Crystal; System; Functional; Remark; Bader charge of the reacting Al atom at the transition state [e]; Bader charge of the reacting C atom at the transition state [e]
α-cristobalite SiO₂(101) slab with 4.9 single Si–OH groups per square nanometer of surface; "reaction O-AlEt2* + H2 → O-AlHEt* + C2H6 (co-reactant's ligand exchange; following O-H* + AlEt3 → O-AlEt2* + C2H6; the grafted Al is bonded to one O and one OH of the surface), 1.63 nm² cell"; r2SCAN+rVV10; charges from the smooth valence density; 2.36; -0.49